Simulation summary

HISS predicts that LaTa4O12 [Im-3m] has a density of states within about 0.4 eV of the Fermi energy of 0.268 states/eV per atom.

HSE06 gives TiMoC [R3m] a density of states within about 0.4 eV of the Fermi energy of 0.486 states/eV per atom.

r2SCAN predicts that tellurium on the sulfur site (next to 3 Pt) in Sn2Pt3S2Se8 [P3m1] (1 in 6) has a density of states within about 0.4 eV of the Fermi energy of 0.117 states/eV per atom.

r2SCAN+rVV10 gives vanadium on the niobium site in Hf4NbC4 [I4/m] (1 in 4) a density of states within about 0.4 eV of the Fermi energy of 0.351 states/eV per atom, a spin polarisation near the Fermi level of 6.57 %, a cell spin magnetic moment of 1.601 μ_B and a largest local magnetic moment (spin contribution) of 1.509 μ_B.

BEEF-vdW gives Sb substituting for Te in Pt2Se3Te [Pm] (1 in 4) a density of states within about 0.4 eV of the Fermi energy of 0.285 states/eV per atom.

LDA gives the neutral nitrogen vacancy (next to 5 Mo and 1 V) in Ti2VMo5N4 [Pmm2] (24-atom cell) a density of states within about 0.4 eV of the Fermi energy of 0.601 states/eV per atom.

HSE06 gives TiNb5Ni9 [Cm] a density of states within about 0.4 eV of the Fermi energy of 0.627 states/eV per atom.

HISS gives Zn substituting for Ag (5-fold site) in La2Ag3InAl4 [P-4m2] (1 in 12) a density of states within about 0.4 eV of the Fermi energy of 0.346 states/eV per atom.

AM05 gives Pt2Ge [P31m] a density of states within about 0.4 eV of the Fermi energy of 0.215 states/eV per atom.

HSE06 predicts that nickel on the zinc site in ZnC [P63/mmc] (25% Ni) has a density of states within about 0.4 eV of the Fermi energy of 0.209 states/eV per atom.

r2SCAN gives zinc on the germanium site in Co5Ge3 [P63/mcm] (1 in 12) a density of states within about 0.4 eV of the Fermi energy of 0.505 states/eV per atom, a spin polarisation near the Fermi level of -38.45 %, a cell spin magnetic moment of 24.34 μ_B and a largest local magnetic moment (spin contribution) of 1.550 μ_B.

LDA predicts that TaNb2Ru5 [Pbam] has a density of states within about 0.4 eV of the Fermi energy of 0.580 states/eV per atom.